Computed values

diffusion of the Al vacancy along the metastable form of the Σ5 (310)[001] symmetric tilt grain boundary in θ-CuAl2 was studied in DFT (r2SCAN) (remark: not checked against measurements; metastable, as the host can rebuild around the defect), where its defect segregation energy with respect to bulk CuAl2 (negative = bound) equals -0.94 eV.